Computed values

compound; space group; system; theory; remark; result
HfZrO4; Pc; F on O's site next to Sc on Hf's site, polar orthorhombic phase, Hf and Zr in alternate (001) planes, charge -2, on the O site with 2 Zr at 2.04 to 2.16 Å and 1 Hf at 2.13 Å; r²SCAN; such values missed their lab check, which had only other elements; "Zr 3d initial-state CLS (binding-energy scale, perfect-crystal reference) of one atom at a distance of 2.8 Å from the defect centre -0.16 eV; Zr 3d initial-state CLS (binding-energy scale, perfect-crystal reference) of one atom at a distance of 3.0 Å from the defect centre -0.93 eV; Zr 3d initial-state CLS (binding-energy scale, perfect-crystal reference) of one atom at a distance of 5.2 Å from the defect centre -1.14 eV; Hf 4f initial-state CLS (binding-energy scale, perfect-crystal reference) of one atom at a distance of 5.3 Å from the defect centre -0.53 eV; Hf 4f initial-state CLS (binding-energy scale, perfect-crystal reference) of one atom at a distance of 6.1 Å from the defect centre -0.67 eV"
monoclinic ZrO2; P21/c; F on O's site next to Ga on Zr's site, charge 0, on the O site with 3 Zr at 2.05 to 2.16 Å; r²SCAN; such values missed their lab check, which had only other elements; "Zr 3d initial-state CLS (binding-energy scale, perfect-crystal reference) of one atom at a distance of 3.0 Å from the defect centre 0.00 eV; Zr 3d initial-state CLS (binding-energy scale, perfect-crystal reference) of one atom at a distance of 3.2 Å from the defect centre 0.26 eV; Zr 3d initial-state CLS (binding-energy scale, perfect-crystal reference) of one atom at a distance of 3.8 Å from the defect centre -0.10 eV"